Calculations on an ordered monolayer of the amine C10H6F17N (R-NH2 → RNH2*, R = 1H,1H,2H,2H-perfluorodecyl) on clean (1-102) facet of α-phase Al2O3 (2.74 molecules per nm², 2 per cell) with r2SCAN+rVV10 on rev-vdW-DF2 geometries (remark: not checked against measurements) yield an energy of reaction per attached molecule starting from the unfunctionalised substrate and the gas (negative if downhill) of -2.70 eV.
With optB88-vdW on rev-vdW-DF2 geometries, we obtain for an ordered monolayer of the phosphonic acid C12H11O3P (R-PO(OH)2 → RPO3H* + ½ H2, R = biphenyl-4-yl) on bare Ta(110) surface (4.35 molecules per nm², 2 per cell) (remark: not checked against measurements) an energy of reaction per attached molecule starting from the unfunctionalised substrate and the gas (negative if downhill) of -3.94 eV.
Calculations on an ordered monolayer of the phosphonic acid C8H19O3P (R-PO(OH)2 → RPO3* + H2, R = octyl) on bare Pt(111) surface (5 molecules per nm², 1 per cell) with r2SCAN+rVV10 on rev-vdW-DF2 geometries (remark: not checked against measurements) yield an energy of reaction per attached molecule starting from the unfunctionalised substrate and the gas (negative if downhill) of -0.63 eV and a WF of the uncoated surface of 5.84 eV.
With optB88-vdW on rev-vdW-DF2 geometries, we obtain for an ordered monolayer of the amine C10H6F17N (R-NH2 → RNH2*, R = 1H,1H,2H,2H-perfluorodecyl) on bare Al(111) surface (3.63 molecules per nm², 1 per cell) (remark: not checked against measurements; a thicker slab binds a little more weakly) an energy of reaction per attached molecule starting from the unfunctionalised substrate and the gas (negative if downhill) of -1.90 eV.
Calculations on an ordered monolayer of the thiol C6H6S (R-SH → RS* + ½ H2, R = phenyl) on bare Ni(111) surface (3.21 molecules per nm², 1 per cell) with optB88-vdW on rev-vdW-DF2 geometries (remark: not checked against measurements; a ring has leant over, and binds through its carbons) yield an energy of reaction per attached molecule starting from the unfunctionalised substrate and the gas (negative if downhill) of -1.95 eV.
Calculations on an ordered monolayer of the carboxylic acid C5H10O2 (R-COOH → RCOO* + H*, R = butyl, H* on a surface anion) on unfunctionalized AlN(10-10) (2.59 molecules per nm², 2 per cell) with rev-vdW-DF2 (remark: not checked against measurements) yield an energy of reaction per attached molecule starting from the unfunctionalised substrate and the gas (negative if downhill) of -4.81 eV and a monolayer formation energy per unit area from the uncoated surface and the gas (negative if favourable) of -12.5 eV/nm².
With r2SCAN+rVV10 on rev-vdW-DF2 geometries, we obtain for an ordered monolayer of the phosphonic acid C12H27O3P (R-PO(OH)2 → RPO3H* + ½ H2, R = dodecyl) on bare Re(0001) surface (4.36 molecules per nm², 2 per cell) (remark: not checked against measurements) an energy of reaction per attached molecule starting from the unfunctionalised substrate and the gas (negative if downhill) of -3.52 eV and a WF of the uncoated surface of 5.17 eV.
Calculations on an ordered monolayer of the phosphonic acid C2H7O3P (R-PO(OH)2 → RPO3H* + H*, R = ethyl, H* on a surface anion) on bare rutile TiO2(110) (3.49 molecules per nm², 2 per cell) with rev-vdW-DF2 (remark: not checked against measurements; sensitive to the slab's thickness; protons moved, so the layer isn't quite the equation's product) yield an energy of reaction per attached molecule starting from the unfunctionalised substrate and the gas (negative if downhill) of -2.44 eV and a monolayer formation energy per unit area from the uncoated surface and the gas (negative if favourable) of -8.5 eV/nm².